Computed values

crystal, symmetry, system, functional, remark, configurational energy relative to the ordered Cm structure containing 33% unlike pairs [meV/atom]
ordered Ga0.75Al0.25N, Cm, Cm order with 29% unlike pairs, r²SCAN+D3(BJ), doubtful: it includes the strain energy of another functional's geometry, -0.717
ordered SnS1.25Se0.75, Cm, Cm order with 50% unlike pairs, LDA, -, -4.351
ordered Cd0.6Hg0.2Zn0.2Se, Cm, Cm order with 67% unlike pairs, PBEsol, -, 0.811
ordered HfSe1.25Te0.75, Cm, Cm order with 54% unlike pairs, r2SCAN, doubtful: it includes the strain energy of another functional's geometry, -3.312
ordered Sn0.125Si0.375Ge0.5, Cm, Cm order with 42% unlike pairs, PBE, -, -0.371